DFT results

| crystal | symmetry | theory | result |
|---|---|---|---|
| Al₂GeSe | #122 | r²SCAN | square root of the per-axis mean-square displacement (MSD) of Al at 298 K 0.102 Å; square root of the per-axis mean-square displacement (MSD) of Ge at 298 K 0.096 Å; square root of the per-axis mean-square displacement (MSD) of Se at 298 K 0.091 Å |
| TmO₂H₂Cl | #62 | r2SCAN+rVV10 | square root of the per-axis mean-square displacement (MSD) of Tm at 298 K 0.075 Å; square root of the per-axis mean-square displacement (MSD) of O at 298 K 0.085 Å; square root of the per-axis mean-square displacement (MSD) of H at 298 K 0.156 Å; square root of the per-axis mean-square displacement (MSD) of Cl at 298 K 0.101 Å |
| AlAuCa | #62 | r²SCAN | square root of the per-axis mean-square displacement (MSD) of Ca at 298 K 0.099 Å; square root of the per-axis mean-square displacement (MSD) of Au at 298 K 0.095 Å; square root of the per-axis mean-square displacement (MSD) of Al at 298 K 0.098 Å |
| Be₅Sc | #191 | r²SCAN | square root of the per-axis mean-square displacement (MSD) of Sc at 298 K 0.067 Å; square root of the per-axis mean-square displacement (MSD) of Be at 298 K 0.077 Å |
| YPSe₂S₂ | #2 | r2SCAN+rVV10 | square root of the per-axis mean-square displacement (MSD) of Y at 298 K 0.125 Å; square root of the per-axis mean-square displacement (MSD) of P at 298 K 0.115 Å; square root of the per-axis mean-square displacement (MSD) of Se at 298 K 0.128 Å; square root of the per-axis mean-square displacement (MSD) of S at 298 K 0.131 Å |
| GdScO3 | Pnma | r²SCAN | square root of the per-axis mean-square displacement (MSD) of Gd at 298 K 0.071 Å; square root of the per-axis mean-square displacement (MSD) of Sc at 298 K 0.062 Å; square root of the per-axis mean-square displacement (MSD) of O at 298 K 0.081 Å |
| Li₂MoO₆Te | #14 | r²SCAN | square root of the per-axis mean-square displacement (MSD) of Li at 298 K 0.127 Å; square root of the per-axis mean-square displacement (MSD) of Mo at 298 K 0.081 Å; square root of the per-axis mean-square displacement (MSD) of Te at 298 K 0.082 Å; square root of the per-axis mean-square displacement (MSD) of O at 298 K 0.106 Å |
| RhCa₂SbO₆ | #14 | r²SCAN | square root of the per-axis mean-square displacement (MSD) of Ca at 298 K 0.078 Å; square root of the per-axis mean-square displacement (MSD) of Rh at 298 K 0.051 Å; square root of the per-axis mean-square displacement (MSD) of Sb at 298 K 0.052 Å; square root of the per-axis mean-square displacement (MSD) of O at 298 K 0.080 Å |
| Mg₂SeS | #115 | r²SCAN | square root of the per-axis mean-square displacement (MSD) of Mg at 298 K 0.117 Å; square root of the per-axis mean-square displacement (MSD) of Se at 298 K 0.111 Å; square root of the per-axis mean-square displacement (MSD) of S at 298 K 0.109 Å |
| K2GeF6 | P63mc | r²SCAN | square root of the per-axis mean-square displacement (MSD) of K at 298 K 0.141 Å; square root of the per-axis mean-square displacement (MSD) of Ge at 298 K 0.109 Å; square root of the per-axis mean-square displacement (MSD) of F at 298 K 0.152 Å |
| MgFeCrO4 | P4122 | r2SCAN+U | square root of the per-axis mean-square displacement (MSD) of Mg at 298 K 0.070 Å; square root of the per-axis mean-square displacement (MSD) of Fe at 298 K 0.066 Å; square root of the per-axis mean-square displacement (MSD) of Cr at 298 K 0.057 Å; square root of the per-axis mean-square displacement (MSD) of O at 298 K 0.069 Å |
| HfFeSbO₆ | #102 | r2SCAN+U | square root of the per-axis mean-square displacement (MSD) of Fe at 298 K 0.064 Å; square root of the per-axis mean-square displacement (MSD) of Hf at 298 K 0.060 Å; square root of the per-axis mean-square displacement (MSD) of Sb at 298 K 0.052 Å; square root of the per-axis mean-square displacement (MSD) of O at 298 K 0.073 Å |
| MgAl2O4 | P3m1 | r²SCAN | square root of the per-axis mean-square displacement (MSD) of Mg at 298 K 0.063 Å; square root of the per-axis mean-square displacement (MSD) of Al at 298 K 0.057 Å; square root of the per-axis mean-square displacement (MSD) of O at 298 K 0.062 Å |
| In₂Cu₂SeS₃ | #5 | r²SCAN | square root of the per-axis mean-square displacement (MSD) of Cu at 298 K 0.132 Å; square root of the per-axis mean-square displacement (MSD) of In at 298 K 0.105 Å; square root of the per-axis mean-square displacement (MSD) of Se at 298 K 0.100 Å; square root of the per-axis mean-square displacement (MSD) of S at 298 K 0.100 Å |
| KBi2CuS4 | Cmc21 | r²SCAN | square root of the per-axis mean-square displacement (MSD) of K at 298 K 0.153 Å; square root of the per-axis mean-square displacement (MSD) of Bi at 298 K 0.118 Å; square root of the per-axis mean-square displacement (MSD) of Cu at 298 K 0.153 Å; square root of the per-axis mean-square displacement (MSD) of S at 298 K 0.121 Å |
| Sr3GeO5 | P4/ncc | r²SCAN | square root of the per-axis mean-square displacement (MSD) of Sr at 298 K 0.092 Å; square root of the per-axis mean-square displacement (MSD) of Ge at 298 K 0.072 Å; square root of the per-axis mean-square displacement (MSD) of O at 298 K 0.106 Å |